Simulation summary

Calculations on trigonal TiMoN2 (space group P-3m1) with AM05 (remark: doubtful) yield a N(E) within ~0.2 eV of EF of 0.283 states/eV per atom.
Calculations on CuZnO2 (space group P-4m2) with GGA-PBEsol yield a N(E) within ~0.2 eV of EF of 0.654 states/eV per atom, an average band velocity magnitude at EF of 1.896 10⁵ m/s, a spin polarization near the Fermi level of -38.75 % and a largest local magnetic moment (spin contribution) of 0.488 Bohr magnetons.
With LDA, we obtain for tetragonal BaSrNb2O6 (space group P4/mmm) (under 10 GPa) a N(E) within ~0.2 eV of EF of 0.237 states/eV per atom.
Calculations on tetragonal Sc2Pd3Al3 (space group P-4m2) with LDA yield a N(E) within ~0.2 eV of EF of 0.742 states/eV per atom.
Calculations on MoN (space group F-43m) with LDA yield a N(E) within ~0.2 eV of EF of 0.981 states/eV per atom, an average band velocity magnitude at EF of 4.087 10⁵ m/s and a ΔE relative to P63mc of 455.1 meV/atom.
With GGA-PBE, we obtain for TiTaCo3Al3 (space group Pmm2) (at 6 GPa) a N(E) within ~0.2 eV of EF of 0.871 states/eV per atom.
Calculations on NiSi (space group Pmmn) (-4.5% uniaxial strain along [001]) with WC yield a N(E) within ~0.2 eV of EF of 0.271 states/eV per atom, an average band velocity magnitude at EF of 5.822 10⁵ m/s, an energy relative to the unstrained structure of 30.95 meV/atom and a uniaxial stress (tension positive) of -20.35 GPa.
With GGA-PBE, we obtain for hexagonal CaAgGe (space group P-62m) a N(E) within ~0.2 eV of EF of 0.547 states/eV per atom.
Calculations on monoclinic Co4SiGe3 (space group Cm) with r2SCAN+rVV10 yield a N(E) within ~0.2 eV of EF of 0.463 states/eV per atom.
Calculations on tetragonal Fe2Co3Pt3 (space group P-4m2) with GGA-PBE yield a N(E) within ~0.2 eV of EF of 0.822 states/eV per atom, a spin polarization near the Fermi level of -46.11 % and a largest local magnetic moment (spin contribution) of 2.941 Bohr magnetons.
With GGA-PBEsol, we obtain for rhombohedral Hf5CAs4 (space group R-3m) a N(E) within ~0.2 eV of EF of 0.375 states/eV per atom.
With GGA-PBEsol, we obtain for orthorhombic Ni2CuSn (space group Ama2) (-1.2% equibiaxial strain in (001)) a N(E) within ~0.2 eV of EF of 0.573 states/eV per atom, an energy relative to the unstrained structure of 3.044 meV/atom and an average in-plane stress (tensile positive) of -3.224 GPa.
With LDA (VWN), we obtain for tetragonal Ag6InSn (space group P4/mmm) a N(E) within ~0.2 eV of EF of 0.287 states/eV per atom.
Calculations on trigonal VWC (space group P3m1) with GGA-PBE yield a N(E) within ~0.2 eV of EF of 0.475 states/eV per atom and an average band velocity magnitude at EF of 4.862 10⁵ m/s.
With r²SCAN, we obtain for B2 CuZr (+3% equibiaxial strain in (111)) a N(E) within ~0.2 eV of EF of 1.449 states/eV per atom, an average band velocity magnitude at EF of 2.756 10⁵ m/s, an energy relative to the unstrained structure of 16.21 meV/atom and an average in-plane stress (tensile positive) of 4.842 GPa.
Calculations on cubic NiPt (space group Pm-3m) with GGA-PBEsol yield a N(E) within ~0.2 eV of EF of 1.667 states/eV per atom.
Calculations on hexagonal MoReS4 (space group P-6m2) (under 6 GPa) with r2SCAN+rVV10 yield a N(E) within ~0.2 eV of EF of 0.535 states/eV per atom.
Calculations on tetragonal Ca2MgPbGe2 (space group P-4m2) (-2.4% equibiaxial strain in (110)) with GGA-PBE (remark: doubtful) yield a N(E) within ~0.2 eV of EF of 0.206 states/eV per atom.
Calculations on cubic Ni3AlC (space group Pm-3m) with GGA-PBEsol (remark: doubtful: the average over energy may be far from the value at the Fermi level itself, and can even change the other way) yield a N(E) within ~0.2 eV of EF of 0.406 states/eV per atom.
Calculations on hexagonal TiCu (space group P-6m2) (under 5 GPa) with RPBE yield a N(E) within ~0.2 eV of EF of 1.159 states/eV per atom and an average band velocity magnitude at EF of 2.763 10⁵ m/s.
With GGA-PBEsol, we obtain for orthorhombic ZrHf2Nb2N5 (space group Imm2) (at the lattice parameters of ZrRu2Nb2N5) a N(E) within ~0.2 eV of EF of 0.376 states/eV per atom.
Calculations on tetragonal FeCoPt (space group I4mm) (at the lattice parameters of FeCoNi) with GGA-PBEsol yield a N(E) within ~0.2 eV of EF of 1.466 states/eV per atom, an average band velocity magnitude at EF of 2.975 10⁵ m/s, a spin polarization near the Fermi level of 32.27 % and a largest local magnetic moment (spin contribution) of 1.672 Bohr magnetons.
Calculations on tetragonal HfNi2Si2 (space group I4/mmm) (uniaxially strained by -1% along [001]) with GGA-PBEsol yield a N(E) within ~0.2 eV of EF of 0.498 states/eV per atom, an energy relative to the unstrained structure of 0.626 meV/atom and a uniaxial stress (tension positive) of -1.634 GPa.
With LDA, we obtain for Ag3Cu3Sn2 (space group Amm2) a N(E) within ~0.2 eV of EF of 0.263 states/eV per atom.
With GGA-PBEsol, we obtain for hexagonal NbW2CN2 (space group P-6m2) (uniaxially strained by -1.2% along [0001]) a N(E) within ~0.2 eV of EF of 0.275 states/eV per atom.
With r²SCAN, we obtain for Rh2Se3 (space group R-3c) (at 1.5 GPa) (remark: doubtful) a N(E) within ~0.2 eV of EF of 0.110 states/eV per atom.
Calculations on rhombohedral SrCu4As2 (space group R-3m) ((0001) in-plane biaxial strain of -3%, no out-of-plane cell relaxation) with MS2 yield a N(E) within ~0.2 eV of EF of 0.275 states/eV per atom.
Calculations on orthorhombic Ag5CuSn2 (space group Pmm2) (-3% equibiaxial strain in (001)) with GGA-PBE yield a N(E) within ~0.2 eV of EF of 0.270 states/eV per atom.
With GGA-PBE, we obtain for rock-salt hafnium mononitride a N(E) within ~0.2 eV of EF of 0.313 states/eV per atom and an average band velocity magnitude at EF of 10.65 10⁵ m/s.
With GGA-PBEsol, we obtain for cubic AuMn (space group Pm-3m) (remark: not the ground state) a N(E) within ~0.2 eV of EF of 0.638 states/eV per atom, an average band velocity magnitude at EF of 5.827 10⁵ m/s, a spin polarization near the Fermi level of -50.38 % and a largest local magnetic moment (spin contribution) of 3.808 Bohr magnetons. Experiment gives AuMn (distorted CsCl type, P4/mmm) an ordered moment of 3.5 μB (for Mn).
Calculations on orthorhombic ZnS3 (space group Pmm2) (at the lattice parameters of MgS3) with GGA-PBE (remark: doubtful) yield a N(E) within ~0.2 eV of EF of 0.196 states/eV per atom and an average band velocity magnitude at EF of 11.37 10⁵ m/s.
Calculations on rhombohedral InGa2AlSe6 (space group R3) ((0001) in-plane biaxial strain of +1.6%, no out-of-plane cell relaxation) with GGA-PBE (remark: doubtful) yield a N(E) within ~0.2 eV of EF of 0.017 states/eV per atom.